MnFeN₂ [I-42d, tetragonal] | r2SCAN | rigidity modulus 56.4 GPa | elastic modulus 152 GPa | Poisson's ratio σ 0.35 | ρ 5.35 g/cm^3 | K 165 GPa | Ranganathan–Ostoja-Starzewski anisotropy index 0.50